Calculated properties

According to r2SCAN, a (011̄2)-oriented ordered Mg₀.₇₅Zn₀.₂₅O surface (space group R3̄m, rhombohedral) (top layer half a layer of O, then half a layer of Mg, half a layer of O and MgZn, from the bulk band edges) has an ionization potential of 7.24 eV.
At the r2SCAN level, BaGdCo₂O₅ (space group P4/mmm, tetragonal) shows a net magnetic moment of 0.00 μB per atom.
According to r2SCAN+rVV10, the (10-1) surface of Sb2Te3 (space group C2/m) (ending in Te over Sb) has a surface energy of 0.23 J/m².
At the r2SCAN level, lanthanum-vacancy-assisted migration of lanthanum-site magnesium in hexagonal La₂O₃ (q=-4) (remark: The guest and the vacancy have formal charges of one sign, so they may repel, and be kept together only by the definition) shows a migration barrier (within the (0 0 1) plane) of 1.43 eV, a top of the highest hop in which the guest moves of 1.05 eV and a upper bound on the migration barrier (in all three dimensions) of 1.57 eV.
According to r2SCAN, the (110) surface of NaTl-type LiZn (space group Fd-3m) (ending in LiZn over LiZn) has a work function of 3.75 eV.
According to r2SCAN, a (100)-oriented beta-Mn-type Mo₃Al₂C surface (top layer half a layer of MoC, then Al) has a tensile surface stress averaged over directions of 1.6 N/m.
According to r2SCAN with HSE06 band edges, F vacancy in SrZnPF (space group P4/nmm) (in the growth that favours it most) has a formation energy with Fermi level at valence band top (charge +1) of -0.43 eV and a formation energy with Fermi level at valence band top (charge 0) of 1.26 eV.
According to r2SCAN, a (011)-oriented Sr₂SiS₄ surface (space group P2₁/m, monoclinic) (top layer SrS, then S, from the bulk band edges) has an electron affinity of 1.97 eV.
According to r2SCAN, a (110)-oriented PaPt₅ surface (space group F4̄3m, cubic) (top layer half a layer of Pt, then PaPt₃) has a work function of 4.77 eV.
According to r2SCAN with HSE06 band edges, F vacancy in BiB2O4F (space group P32) (in the growth that favours it most) (remark: further charges may be stable) has a formation energy with Fermi level in mid gap of 0.23 eV.
According to r2SCAN with HSE06 band edges, Li on Ca's site in Ca3(BO3)2 (space group R-3c) (remark: further charges may be stable) has a transition level above valence band (0/-1) of 1.56 eV and a transition level below conduction band (0/-1) of 5.19 eV.
At the r2SCAN with HSE06 band edges level, BaMg(CO₃)₂ (space group R3̄, rhombohedral) (remark: only lower bounds) shows a p type limit above valence band of 0.49 eV and a n type limit below conduction band of 2.15 eV.
According to r2SCAN with HSE06 band edges, oxygen-site sulfur (SO) in Na₄Pt₃TiO₈ (space group C2/m, monoclinic) (site 4i at 0.18 0 0.75, in the growth that favours it most) has a formation energy with Fermi level at valence band top (charge 0) of 4.13 eV.
According to r2SCAN, Ca on Zr's site next to a vacancy of O in monoclinic ZrO2 (space group P21/c) has a transition level above valence band (0/-1) of 3.43 eV and a transition level above valence band (-1/-2) of 4.11 eV.
At the r2SCAN with HSE06 band edges level, a boron monovacancy (VB) in Mg₂(BO₃)F (space group Pnma, orthorhombic) shows a transition level above valence band (-2/-3) of 4.28 eV and a transition level below conduction band (-2/-3) of 2.26 eV.
At the HSE06 level, a pair made of a carbon monovacancy and carbon-site boron (VC–BC) in 4H-SiC (space group P6₃mc, hexagonal) shows a binding energy (positive if they attract) (Fermi level at the valence band's top) of 0.47 eV, a binding energy (positive if they attract) (Fermi level at mid-gap) of 1.16 eV, a binding energy (positive if they attract) (Fermi level at the conduction band's bottom) of -0.17 eV and a binding energy (positive if they attract) (between neutral defects) of 2.03 eV.